{"compound": "gaseous Mo(CH3CH(CH3)O)(N(CH3)2)3", "method": "r2SCAN-D4//ωB97X-D3(BJ)", "singlet–triplet gap (E_T − E_S) [kJ mol⁻¹]": 21.1}
{"compound": "gaseous CrO(NH2NH)(OH)Cl2", "method": "r2SCAN-D4//ωB97X-D3(BJ)", "remark": "spin-contaminated; hybrids probably favor this open-shell state too much", "singlet–triplet gap (E_T − E_S) [kJ mol⁻¹]": 1.5}
{"compound": "gaseous Ru(SiClF2)Cl3", "method": "PBE0-D3(BJ)//ωB97X-D3(BJ)", "singlet–triplet gap (E_T − E_S) [kJ mol⁻¹]": 0.0}
{"compound": "gaseous Rh(OOH)Cl2", "method": "r2SCAN-D4//ωB97X-D3(BJ)", "remark": "a ground state's spin is unsure", "singlet–triplet gap (E_T − E_S) [kJ mol⁻¹]": -12.4}
{"compound": "gaseous RhClI2", "method": "ωB97M-V//ωB97X-D3(BJ)", "remark": "a ground state's spin is unsure", "singlet–triplet gap (E_T − E_S) [kJ mol⁻¹]": 18.2}